Calculated properties

Calculations on an O atom (bonded to 2 Ga and 1 Zn; 2.56 Å from the defect) at an O vacancy (charge +2; the missing O was bonded to 1 In, 1 Ga and 1 Zn; nearest metals In at 2.3 Å, Zn at 2.4 Å, Ga at 2.7 Å, Zn at 2.9 Å and Zn at 3.5 Å) in reduced-density amorphous InGaZnO4 (ρ = 4.75 g cm⁻³) with LAK on r2SCAN geometries (remark: such values missed their lab check; a learned potential made the glass; includes a lasting rearrangement of the glass) yield a quadrupole coupling C_Q of ¹⁷O of 5.40 MHz.